Computed values

When Ca3Ga9In2 (Immm) is calculated with r²SCAN, the volume-normalized absorption cross section of a small nanosphere in water (400–700 nm) is 9.8 μm²/μm³ and the volume-normalized absorption cross section of a small nanosphere in water (700–1350 nm) is 4.7 μm²/μm³. When Ag4Ca3Pd2 (C2/m) is calculated with r²SCAN, the absorptive part of the interband relative permittivity at 0.5 eV is 84, the absorptive part of the interband relative permittivity at 0.75 eV is 48, the absorptive part of the interband relative permittivity at 1 eV is 31, the absorptive part of the interband relative permittivity at 1.25 eV is 19, the absorptive part of the interband relative permittivity at 1.5 eV is 12 and the absorptive part of the interband relative permittivity at 2 eV is 7.2. We ran r²SCAN on K4S14Ti3 (C2/c) and found that its effective hole mass along a direction tilted 16° from the normal to the b–c plane is 0.48 m_e, its mh at 16° to [001] is 4.0 m_e and its hole eff. mass (b direction) is 9.3 m_e. We ran r²SCAN on HoO6ReSr2 (Fm-3m) and found that its E_f is -2.89 eV per atom.